{"compound": "Ti2NbFe2Pd", "space_group": "I4/mmm", "method": "DFT-LDA", "remark": "doubtful: it includes the strain energy of another functional's geometry", "energy of formation [eV/atom]": -0.42}
{"compound": "Al1 C2 Ta1 Ti2", "space_group": "P6_3mc, no. 186", "method": "HSE", "density of states within about 0.4 eV of the Fermi level [states/eV per atom]": 0.258}
{"compound": "Se1 V1", "space_group": "P-6m2, no. 187", "method": "r²SCAN", "elastic constant C13 [GPa]": 83.14, "elastic constant C33 [GPa]": 345.9, "elastic constant C44 [GPa]": 108.7, "Poisson's ratio (Hill average)": 0.221, "longitudinal speed of sound in a polycrystal [km/s]": 6.285, "transverse speed of sound in a polycrystal [km/s]": 3.760}
{"compound": "Ge1 Zn2", "space_group": "Fm-3m, no. 225", "method": "WC", "energy of formation [eV/atom]": 0.17}
{"compound": "Mg2 O5 Zn3", "space_group": "Cm, no. 8", "method": "r2SCAN0", "calculated band gap [eV]": 4.40, "expt.": "Zn0.6Mg0.4O (alloy, wurtzite, P63mc): optical gap = 4.35 eV (film, 298 K, approximate, excitonic absorption edge, barrier layers, optical transmittance)"}
{"compound": "Cu2 Lu2 S3 Se3 Sr2", "space_group": "Cm, no. 8", "system": "under uniaxial strain of +1.5% in the [010] direction", "method": "HSE03+SOC", "calculated band gap [eV]": 1.88}
{"compound": "LiAgAl2Te3Se", "space_group": "Cm", "method": "GGA-PBEsol", "remark": "doubtful", "static permittivity": 9.4}
{"compound": "Au2 S1 Se2 Sn1", "space_group": "Cmc2_1, no. 36", "method": "r2SCAN+D3(BJ)-ATM", "remark": "doubtful: it includes the strain energy of another functional's geometry", "energy of formation [eV/atom]": -0.19}
{"compound": "Al1 B6 Mg2", "space_group": "R-3m, no. 166", "method": "r²SCAN", "density [g/cm³]": 2.867, "mean distance to the nearest neighbour [Å]": 1.978, "lattice constant a [Å]": 5.282, "lattice constant c [Å]": 10.10, "mean distance from Al to its 12 nearest neighbours [Å]": 2.434, "mean distance from Mg to its 12 nearest neighbours [Å]": 2.437}
{"compound": "Mo2 Nb2 Rh1 Ta1", "space_group": "I4mm, no. 107", "method": "DFT-LDA", "density of states within about 0.4 eV of the Fermi level [states/eV per atom]": 0.724}
{"compound": "Cu2 Rh1", "space_group": "P-62m, no. 189", "method": "MACE-MPA-0 (machine-learned potential)", "volume [Å³/atom]": 13.2}
{"compound": "ilmenite-type LiAsO3", "space_group": "R-3", "method": "r²SCAN", "energy of formation [eV/atom]": -1.78}